Calculated properties

crystal & system & method & remark & result \\
\hline
wurtzite-type GaN with magnesium substituted on 33.3% and niobium on 16.7% of the cation sites & 0 GPa, Ga24Mg16Nb8N48 quasirandom supercell, single configuration & DFT-HSE06 & this method missed its lab check & calculated VBM–CBM gap (counting any defect levels) 2.46 eV \\
amorphous In-Ga-Zn oxide (In:Ga:Zn = 3:2:1) & Ga atom (bonded to 4 O; 2.63 Å from the defect) at interstitial H (charge +1; as a hydroxyl; nearest metals In at 2.4 Å, In at 2.6 Å, Ga at 2.6 Å, Ga at 2.6 Å and Zn at 2.7 Å) & DFT-r2SCAN & such values missed their lab check; a learned potential made the glass & gallium-71 quadrupolar coupling C_Q -16.3 MHz; asymmetry ηQ of the quadrupole coupling tensor 0.03 \\